Computed values

When diethylzinc adsorbed on a full inhibitor layer of aniline (bound by aniline + OH* → C6H6N* + H2O; 4.2 per nm²), less one molecule per cell, on amorphous HfO2 surface bearing 6.7 OH groups per nm² (1.19 nm² supercell, gas pressure 10 Pa) is calculated with transition-state theory on HSE06-D3(BJ)//r2SCAN+rVV10 (remark: not checked against measurements; one patch of a glass that a learned potential made; with estimated vibrations), the log10 of the equilibrium fractional coverage by the intact molecule, ignoring reactions (250 °C) is -6.1.
When RuO4 adsorbed on a full inhibitor layer of diethyl sulfide (bound by Et2S → C2H5S* + C2H5*; 2.2 per nm²) on clean TiN(100) (1.78 nm² supercell, gas pressure 10 Pa) is calculated with transition-state theory on optB88-vdW//r2SCAN+rVV10 (remark: not checked against measurements; its electronic state is in doubt; with estimated vibrations), the log10 of the equilibrium fractional coverage by the intact molecule, ignoring reactions (250 °C) is 0.0.
When (cyclopentadienyl)tris(dimethylamido)hafnium adsorbed on a full inhibitor layer of CF3COOH (bound by CF3COOH + OH* → C2O2F3* + H2O; 3.4 per nm²), less one molecule per cell, on amorphous SiO2 surface bearing 4.1 OH groups per nm² (1.45 nm² supercell, gas pressure 10 Pa) is calculated with transition-state theory on HSE06-D3(BJ)//r2SCAN+rVV10 (remark: not checked against measurements; one patch of a glass that a learned potential made; the slab has a lower form; with estimated vibrations), the log10 of the equilibrium fractional coverage by the intact molecule, ignoring reactions (250 °C) is -8.7.
We ran transition-state theory on r2SCAN+rVV10 on RuO4 adsorbed on a full inhibitor layer of butanoic acid (bound by nPrCOOH → C4H7O2* + ½ H2; 6.3 per nm²), less one molecule per cell, on pristine Ru(0001) (1.57 nm² supercell, gas pressure 10 Pa) (remark: not checked against measurements; it binds more strongly between the inhibitors; the adsorbed precursor is ionized, so this holds only at about one per cell; with estimated vibrations) and found that its log10 of the equilibrium fractional coverage by the intact molecule, ignoring reactions (250 °C) is -2.4.
When H2O adsorbed on a full inhibitor layer of 1-hexyne (bound by BuCCH → C6H9* + ½ H2; 6.1 per nm²) on pristine Cu(111) (1.48 nm² supercell, gas pressure 10 Pa) is calculated with transition-state theory on rev-vdW-DF2//r2SCAN+rVV10 (remark: r2SCAN+rVV10 missed its lab check on layers' densities and losses; includes a rearrangement of the surface), the log10 of the equilibrium fractional coverage by the intact molecule, ignoring reactions (250 °C) is -11.3.
When (diisopropylamino)silane adsorbed on a full inhibitor layer of aniline (bound by aniline → C6H6N* + ½ H2; 2.7 per nm²) on pristine W(110) (1.48 nm² supercell, gas pressure 10 Pa) is calculated with transition-state theory on r2SCAN+rVV10 (remark: not checked against measurements; the inhibitors move aside, over an unknown barrier; with estimated vibrations), the log10 of the equilibrium fractional coverage by the intact molecule, ignoring reactions (250 °C) is 0.0.